Relaxed structures from a DFT study of As on N's site next to B on Ga's site in GaN (P63mc)

They can include metastable forms, forms that only their symmetry keeps from distorting, and reference structures, such as a clean host or a free molecule. Many lattices were held, and may come from another functional. Learned potentials proposed many of the starting structures, and made any amorphous part.

A supercell with the defect (1 As, 1 B, 35 Ga and 35 N atoms, charge +1, net moment 1 μB), relaxed in r2SCAN:
72
Lattice="-7.9599 2.7574 5.1846 7.9599 -2.7574 5.1846 4.7759 8.2721 5.1846" pbc="T T T"
N 0.038 1.801 1.99
Ga -1.582 0.909 2.595
Ga 1.615 0.851 2.637
N 4.8 0.945 4.548
N 3.146 3.659 4.549
N 6.348 -1.806 4.556
N -1.633 0.988 4.551
N 0.055 3.588 4.556
N -3.191 3.698 4.564
N 1.687 0.68 4.668
Ga 4.769 4.572 5.102
Ga 3.158 7.366 5.108
Ga 4.792 -0.868 5.212
Ga 0.036 1.749 5.205
Ga 3.225 1.841 5.211
Ga 6.399 1.833 5.208
Ga -3.224 1.878 5.197
Ga -1.536 4.51 5.193
Ga 1.576 4.605 5.206
N 6.406 7.372 7.013
N 4.802 -0.903 7.144
N 0.001 1.829 7.142
N 3.208 1.85 7.146
N -1.57 4.573 7.144
N 4.778 4.556 7.05
N -0.003 7.355 7.14
N 3.157 7.368 7.056
N -3.211 1.845 7.162
N 6.391 1.823 7.155
N -4.793 4.581 7.159
N 1.597 4.601 7.158
N 7.941 4.64 7.173
Ga 4.793 6.436 7.475
Ga 1.607 0.934 7.728
Ga 0.026 9.194 7.729
Ga 4.792 0.928 7.8
Ga 7.98 0.894 7.79
Ga -1.604 0.958 7.803
Ga -3.176 3.691 7.782
Ga 0.018 3.664 7.797
Ga 3.196 3.69 7.776
Ga 6.362 3.669 7.775
Ga 9.513 3.68 7.807
Ga -4.807 6.419 7.796
Ga -1.557 6.401 7.804
Ga 1.599 6.445 7.769
Ga 7.917 6.483 7.819
N -3.184 9.195 9.643
N 1.578 0.915 9.67
N 3.169 3.644 9.736
N 6.422 3.578 9.73
N 9.497 3.704 9.744
N -1.578 6.416 9.74
N 1.548 6.45 9.735
N 0.001 9.197 9.674
N 0.019 3.663 9.75
As 4.946 6.512 9.762
N 7.803 6.618 9.851
Ga -1.582 10.117 10.276
Ga 0.013 1.826 10.389
Ga 3.152 1.807 10.379
Ga 1.6 4.607 10.381
Ga 7.907 4.645 10.39
Ga -0.038 7.382 10.386
Ga 4.814 4.333 10.472
Ga 2.993 7.492 10.474
B 6.714 7.546 10.513
N 6.465 7.404 12.067
N 1.59 4.608 12.33
N 4.786 4.533 12.394
N 3.142 7.385 12.395
Ga 4.791 6.437 12.848

A supercell with the defect (1 As, 1 B, 35 Ga and 35 N atoms, charge +1, net moment 1 μB), relaxed in HSE06:
72
Lattice="-7.9599 2.7574 5.1846 7.9599 -2.7574 5.1846 4.7759 8.2721 5.1846" pbc="T T T"
N 0.039 1.801 1.991
Ga 1.615 0.85 2.631
Ga -1.581 0.909 2.595
N 4.802 0.945 4.549
N 3.146 3.658 4.55
N 6.347 -1.805 4.556
N -1.634 0.987 4.552
N 0.054 3.588 4.557
N -3.191 3.697 4.564
N 1.686 0.675 4.669
Ga 4.768 4.57 5.101
Ga 3.155 7.368 5.107
Ga 4.794 -0.866 5.213
Ga 0.032 1.749 5.209
Ga 3.228 1.841 5.212
Ga 6.4 1.833 5.208
Ga -3.225 1.878 5.194
Ga -1.537 4.51 5.194
Ga 1.576 4.603 5.205
N 6.406 7.372 7.011
N 4.803 -0.903 7.145
N 0 1.829 7.144
N 3.209 1.851 7.146
N -1.571 4.573 7.145
N 4.778 4.559 7.052
N -0.003 7.355 7.142
N 3.158 7.368 7.057
N -3.211 1.845 7.162
N 6.391 1.824 7.157
N -4.793 4.579 7.159
N 1.597 4.601 7.158
N 7.941 4.64 7.173
Ga 4.794 6.439 7.46
Ga 1.608 0.936 7.725
Ga 0.029 9.193 7.726
Ga 4.793 0.928 7.8
Ga 7.98 0.894 7.79
Ga -1.605 0.958 7.804
Ga -3.176 3.69 7.782
Ga 0.018 3.665 7.797
Ga 3.197 3.69 7.775
Ga 6.362 3.67 7.775
Ga 9.511 3.68 7.807
Ga -4.807 6.416 7.797
Ga -1.557 6.401 7.806
Ga 1.6 6.444 7.769
Ga 7.915 6.484 7.815
N -3.185 9.195 9.644
N 1.578 0.914 9.669
N 3.171 3.645 9.738
N 6.42 3.578 9.732
N 9.496 3.705 9.744
N -1.58 6.417 9.741
N 1.549 6.451 9.737
N 0 9.197 9.673
N 0.02 3.664 9.751
As 4.942 6.51 9.758
N 7.799 6.62 9.853
Ga -1.581 10.118 10.273
Ga 0.013 1.827 10.386
Ga 3.151 1.806 10.376
Ga 1.601 4.607 10.382
Ga 7.904 4.641 10.394
Ga -0.039 7.382 10.383
Ga 4.814 4.324 10.476
Ga 2.985 7.497 10.477
B 6.736 7.558 10.52
N 6.467 7.406 12.06
N 1.59 4.608 12.333
N 4.785 4.532 12.395
N 3.14 7.386 12.395
Ga 4.784 6.434 12.846

A supercell with the defect (1 As, 1 B, 35 Ga and 35 N atoms, charge +1, net moment 1 μB), relaxed in PBEsol:
72
Lattice="-7.9599 2.7574 5.1846 7.9599 -2.7574 5.1846 4.7759 8.2721 5.1846" pbc="T T T"
N 0.038 1.802 1.99
Ga -1.581 0.907 2.595
Ga 1.614 0.851 2.639
N 4.8 0.944 4.548
N -1.632 0.987 4.55
N 3.147 3.661 4.549
N 6.349 -1.806 4.555
N 0.055 3.588 4.555
N -3.191 3.698 4.563
N 1.688 0.685 4.667
Ga 4.77 4.573 5.102
Ga 3.158 7.366 5.107
Ga 4.791 -0.869 5.211
Ga 0.038 1.749 5.205
Ga 3.224 1.842 5.211
Ga 6.4 1.833 5.209
Ga -3.224 1.877 5.197
Ga -1.536 4.51 5.194
Ga 1.576 4.604 5.206
N 6.406 7.371 7.013
N 4.802 -0.904 7.143
N 0.001 1.829 7.142
N 3.209 1.85 7.146
N -1.571 4.573 7.144
N 4.778 4.556 7.05
N -0.003 7.355 7.14
N 3.156 7.367 7.056
N -3.211 1.844 7.161
N 6.391 1.824 7.155
N -4.793 4.58 7.159
N 1.596 4.6 7.157
N 7.941 4.639 7.172
Ga 4.791 6.435 7.48
Ga 1.607 0.932 7.729
Ga 0.025 9.195 7.73
Ga 4.792 0.928 7.8
Ga 7.979 0.894 7.79
Ga -1.604 0.957 7.802
Ga -3.176 3.69 7.782
Ga 0.018 3.663 7.796
Ga 3.196 3.691 7.775
Ga 6.362 3.67 7.776
Ga 9.513 3.679 7.807
Ga -4.806 6.418 7.797
Ga -1.557 6.402 7.803
Ga 1.6 6.444 7.769
Ga 7.915 6.482 7.821
N -3.184 9.195 9.642
N 1.578 0.916 9.671
N 3.168 3.645 9.735
N 6.42 3.578 9.729
N 9.496 3.704 9.744
N -1.578 6.416 9.739
N 1.549 6.448 9.734
N 0.002 9.196 9.674
N 0.019 3.663 9.75
As 4.964 6.524 9.769
N 7.805 6.616 9.85
Ga -1.582 10.117 10.277
Ga 0.013 1.826 10.389
Ga 3.152 1.807 10.379
Ga 1.601 4.606 10.382
Ga 7.906 4.646 10.39
Ga -0.037 7.382 10.386
Ga 4.812 4.336 10.47
Ga 2.992 7.491 10.473
B 6.7 7.54 10.509
N 6.467 7.406 12.072
N 1.59 4.607 12.33
N 4.785 4.532 12.393
N 3.14 7.385 12.394
Ga 4.792 6.438 12.846

A supercell with the defect (1 As, 1 B, 35 Ga and 35 N atoms, charge +1, net moment 1 μB), relaxed in RPBE:
72
Lattice="-7.9599 2.7574 5.1846 7.9599 -2.7574 5.1846 4.7759 8.2721 5.1846" pbc="T T T"
N 0.039 1.8 1.992
Ga 1.613 0.849 2.644
Ga -1.581 0.906 2.595
N 4.8 0.946 4.547
N -1.632 0.989 4.549
N 3.144 3.662 4.549
N 6.347 -1.805 4.556
N 0.058 3.584 4.555
N -3.192 3.7 4.565
N 1.688 0.678 4.669
Ga 4.769 4.574 5.098
Ga 3.16 7.365 5.104
Ga 4.79 -0.869 5.211
Ga 0.041 1.744 5.203
Ga 3.223 1.843 5.211
Ga 6.4 1.832 5.21
Ga -3.226 1.878 5.199
Ga -1.534 4.507 5.193
Ga 1.574 4.607 5.207
N 4.778 4.555 7.049
N 6.407 7.372 7.012
N 4.803 -0.903 7.144
N 0.001 1.828 7.141
N 3.208 1.851 7.147
N -1.57 4.572 7.144
N -0.003 7.356 7.14
N 3.156 7.367 7.055
N -3.213 1.843 7.163
N 6.391 1.823 7.157
N -4.796 4.581 7.16
N 1.595 4.601 7.159
N 7.942 4.641 7.174
Ga 4.791 6.435 7.479
Ga 1.607 0.931 7.728
Ga 0.024 9.195 7.729
Ga 4.791 0.928 7.801
Ga 7.98 0.894 7.79
Ga -1.604 0.958 7.802
Ga -3.176 3.691 7.78
Ga 0.018 3.662 7.798
Ga 3.196 3.692 7.776
Ga 6.361 3.671 7.775
Ga 9.513 3.679 7.807
Ga -4.808 6.419 7.796
Ga -1.555 6.401 7.803
Ga 1.6 6.445 7.769
Ga 7.914 6.482 7.826
N -3.183 9.195 9.637
N 1.576 0.915 9.669
N 3.168 3.647 9.735
N 6.423 3.576 9.728
N 9.494 3.706 9.745
N -1.577 6.415 9.741
N 1.55 6.448 9.733
N 0.002 9.196 9.673
N 0.019 3.662 9.752
As 4.97 6.525 9.769
N 7.799 6.618 9.852
Ga -1.583 10.116 10.275
Ga 0.012 1.825 10.392
Ga 3.15 1.808 10.381
Ga 1.601 4.608 10.381
Ga 7.904 4.651 10.389
Ga -0.037 7.384 10.388
Ga 4.813 4.335 10.47
Ga 2.995 7.489 10.472
B 6.699 7.539 10.51
N 6.464 7.404 12.066
N 1.589 4.609 12.33
N 4.786 4.533 12.395
N 3.142 7.384 12.396
Ga 4.797 6.44 12.838
